Calculated properties

Crystal; Case; Functional; Remark; ¹⁷O C_Q [MHz]
InGaZnO₄ quenched into the amorphous state at 3 K ps⁻¹; "O atom (bonded to 2 In and 2 Zn; 2.83 Å from the defect) at an O vacancy holding two H (charge +2; as one H on metal and a hydroxyl; the missing O was bonded to 2 In and 1 Zn; nearest metals In at 2.1 Å, Zn at 2.1 Å, In at 2.2 Å, Ga at 2.9 Å and Zn at 3.4 Å)"; LAK on r2SCAN geometries; "such values missed their lab check; a learned potential made the glass"; -2.27